DFT results

| formula | system | method | remark | imaginary frequency of C with host atoms frozen, lowest of three modes [cm-1] | middle of the three C normal-mode frequencies in a rigid host [cm-1] | C vibrational frequency (frozen host, highest of three modes) [cm-1] |
|---|---|---|---|---|---|---|
| single C atom inserted into amorphous Mo2C | in one cell, at the highest saddle of the easiest endless path, with nearby atoms C 1.41, Mo 2.05, Mo 2.07, Mo 2.08, Mo 2.60 Å away | r²SCAN | a learned potential made the glass | 229 | 671 | 856 |